{"formula": "pristine palladium (111) substrate", "case": "surface Pd atom (bonded to H and 9 Pd, and to Si of the adsorbate; 0.1 Å above the adsorbate-free surface's top heavy atom; one of 2 alike) beside the adsorbed product of the step SiH4 → SiH3* + H*, surface coverage 0.95 nm⁻²", "xc": "PBEsol ΔSCF on r2SCAN+rVV10 geometries", "remark": "its lab check passed, but had no case like this; the product may have lower forms", "EB(Pd 3d5/2) (EF = 0, calibrated to one experimental line) [eV]": 335.93, "Pd 3d5/2 relative binding energy (substrate line set to zero) [eV]": 0.84}